Calculated properties

amorphous In-Zn-O with In:Zn = 1:5, O atom (neighbours Zn at 1.94 Å (which has 4 O), Zn at 1.95 Å (4 O), Zn at 2.01 Å (4 O), Zn at 2.03 Å (4 O); 2.41 Å from the defect) at interstitial H (charge 0; as H on metal; nearest metals Zn at 1.7 Å, Zn at 1.7 Å, Zn at 2.5 Å, Zn at 2.9 Å and Zn at 3.0 Å); LAK on r2SCAN geometries (remark: a learned potential made the glass; the structure isn't a minimum in HSE06; this form is never the stable one in HSE06); net s spin on the atom (in its PAW sphere): 0.004 electrons; net p spin on the atom (in its PAW sphere): 0.098 electrons
wurtzite ZnO with Mg on 75% of the cation sites, stress-free, one quasi-random Mg36Zn12O48 cell, single domain; DFT-PBEsol (remark: not checked against measurements); piezoelectric constant e33: 1.70 C/m²; piezoelectric constant e31: -0.67 C/m²; piezoelectric constant e15: -0.42 C/m²; piezoelectric constant e31,f of a clamped film: -1.80 C/m²
pristine NiSi(010) in the Pnma setting with b as the smallest lattice parameter, surface Ni atom (bonded to 4 Si, and to Cl of the adsorbate; 0.2 Å above the adsorbate-free surface's top heavy atom; one of 2 alike) beside reacted WOCl4 (split into Cl3OW (on Ni and Si) and Cl (on Si)), surface concentration Γ = 0.89 nm⁻²; RPBE ΔSCF on r2SCAN+rVV10 geometries (remark: its lab check passed, but had no case like this; the thin slab distorts; the surface is metastable, as it has a lower form; other products may be lower); core-level Ni 2p3/2 binding-energy shift (relative to the substrate's own line): -0.89 eV
gaseous SiH(NHtBu)2⁻, singlet, anion of: bis(tert-butylamido)hydridosilicon; ωB97X-D3(BJ); Si-H distance (center to ligand): 1.542 Å; shortest Si-N distance (center to ligand): 1.807 Å; longest Si-N distance (center to ligand): 1.845 Å; smallest H-Si-N angle: 92 degrees; largest H-Si-N angle: 99 degrees; N-Si-N angle: 105 degrees
reaction Ru(C6H6)(chd)* → Ru(C6H6)* + chd* on Al-terminated RuAl(100), chd: 1,3-cyclohexadiene; r2SCAN+rVV10//rev-vdW-DF2 (remark: the same calculation in rev-vdW-DF2 missed its lab check; a lower path, on which other bonds change too, may exist; a much lower path may exist; no saddle, and the path may rise further); energy of the proposed path's top above the adsorbed reactant: 3.66 eV; energy of the proposed path's top relative to the gas-phase reactant: 2.98 eV
the aqueous cleavage of the Ge-Ge bond of GeH(GeH3)(OH)-GeH3 (a cluster model of germanium) by water, 3 further explicit waters, in pure water, direct path with no adduct; r2SCAN-D4/SMD//B3LYP-D4 (remark: this method missed its lab check); Gibbs energy of the reactant complex relative to the separated reactants (25 °C): 9.2 kJ/mol; Gibbs energy of the first transition state relative to the separated reactants (Ge-O forms and Ge-Ge breaks, 25 °C): 136.6 kJ/mol; Gibbs energy of the intermediate relative to the separated reactants (with the bond broken and a new group on the center, 25 °C): 119.4 kJ/mol; Gibbs energy of the product complex relative to the separated reactants (25 °C): 14.2 kJ/mol
Si DB backed by three O atoms near the Si0.75Ge0.25(001)/SiO2 interface, Si0.75Ge0.25 strained to Si, 3.6 Å into the amorphous SiO2 from interface 2, total charge 0, reaction: Si-F + H2O → Si-OH + HF; HISS (remark: one path at one site in one model; the products have a lower arrangement; not checked against measurements); reverse barrier: 0.71 eV; reaction energy (final less initial state): 0.69 eV
gaseous bis(cyclopentadienyl)iron (FeCp2), Fe atom (bonded to 10 C), isolated molecule; r2SCAN ΔSCF on r2SCAN+rVV10 geometries (remark: less sure for a transition metal in a compound); core-level Fe 2p3/2 binding-energy shift (relative to Fe bonded to 5 C in gaseous Fe(CO)5): -2.90 eV; initial-state part of the Fe 2p3/2 shift (relative to Fe bonded to 5 C in gaseous Fe(CO)5): -2.91 eV; final-state (screening) part of the Fe 2p3/2 shift (relative to Fe bonded to 5 C in gaseous Fe(CO)5): 0.01 eV
gas-phase dissociative attachment (e + WO2(NH2)2 → NH2 + WO2(NH2)⁻); CCSD(T)//ωB97X-D3(BJ) (remark: not checked against measurements); thermochemical threshold energy at 0 K: 2.36 eV
Cu [Fm-3m, cubic], freestanding 0.75-nm-diameter nanowire oriented along the [100] direction, 14-atom repeat unit, axial transport at 300 K; PBEsol on rescaled r2SCAN geometries (remark: not checked against measurements); ballistic conductance: 6.72 G₀; ballistic conductance per cross-sectional area: 1.17 ×10¹⁵ S/m²; ratio to the bulk's ballistic conductance per area: 1.05; ratio to the bulk's conductivity (at the same constant relaxation time): 0.864
Si substituting for In, with H added, near the a-Al2O3/a-In3GaZn2O8 interface, d_int = 2.3 Å (in a-In3GaZn2O8, from interface #1); DFT (r2SCAN) (remark: one site in one model; includes a wider rearrangement of the stack; not checked against measurements); passivation reaction energy (negative if exothermic) exchanging atoms with H2 molecules (Fermi level at mid-gap of amorphous In3GaZn2O8): -1.52 eV
subsurface interstitial O under the Si-terminated Mo3Si(110) surface, the most weakly bound atom of an adsorbed layer of 4.4 O atoms/nm² (3 per cell), with the others left on the surface, most stable site up to 2.15 Å deep; rev-vdW-DF2 (remark: this method missed its lab check on pure metals; a host atom moved far off its site); energy relative to O on the surface: 1.63 eV
Si-O cleavage by aqueous HF/H3PO4 in a Si(OSiH3)2(OH)-OSiH3 cluster representing SiO2, 1 M pre-complexed etchant, +3 explicit H2O, associative route; ωB97M-V/SMD//B3LYP-D4 (remark: this method missed its lab check); Gibbs energy barrier at 25 °C (largest rise from the reactants or any minimum reached first): 61.4 kJ/mol; log10 of the Eyring rate per bond in s⁻¹ (25 °C, 1 mol/L of preassociated etchant): 2.0
Ir(MeCp)(chd) adsorbed on Ir(111) precovered with 1.2 (MeCp) per nm², 1.61 nm² cell, chd: 1,3-cyclohexadiene; RPBE//rev-vdW-DF2 (remark: the same calculation in rev-vdW-DF2 missed its lab check on clean surfaces; it binds differently on the clean surface); change in adsorption energy from the clean surface (positive if weaker): -0.12 eV
θ-TaN [P-6m2]; DFT (r2SCAN) (remark: not checked against measurements); share of the Fermi surface area (closed electron pockets): 43 %; share of the Fermi surface area (closed hole pockets): 58 %
PdCu4 [P42/m], r2SCAN structure; HSE06 + Boltzmann transport with a constant mean free path (remark: the same calculation in r2SCAN missed its lab check); ordinary weak-field Hall coefficient at 295 K (negative if electron-like) (field along a): -1.38 ×10⁻¹⁰ m³/C; ordinary weak-field Hall coefficient at 295 K (negative if electron-like) (field along c): 1.31 ×10⁻¹⁰ m³/C; ordinary weak-field Hall coefficient at 295 K (negative if electron-like) (averaged over directions): -0.486 ×10⁻¹⁰ m³/C